First-principles data

When CuLaS3Sn (No. 62) is calculated with r2SCAN+SOC, the r2SCAN gap with the coupling is 1.14 eV.

When Ba2Fe2O5 (C2/c) is calculated with HSE, the calculated band gap is 4.38 eV.

When BiK4Pu3S8 (No. 166) is calculated with r2SCAN+rVV10, the distance to the next valence band of its spin is 0.00 eV and the distance to the valence top of the other spin is 1.42 eV.

When AlCa8Mg2 (No. 44) is calculated with r²SCAN, the interband ε2 (3 eV) is 3.2 and the interband ε2 (5 eV) is 2.7.